First-principles data

We ran r2SCAN+rVV10 on rhombohedral Ac2Ge2Te [No. 166] and found that its atomic volume is 31 Å³/atom.
When the cubic Cu4InMg (111) surface [No. 216] (slab: large) is calculated with RPBE, the adsorption energy of atomic hydrogen at the GGA-RPBE level is -0.47 eV.
When orthorhombic GaSY2 [No. 63] is calculated with r2SCAN+rVV10, the calculated VBM–CBM gap is 0.0 eV.
We ran r²SCAN on the tetragonal PdZn4 (231) surface [No. 87] and found that its surface energy per unit area is 1.1 J/m^2.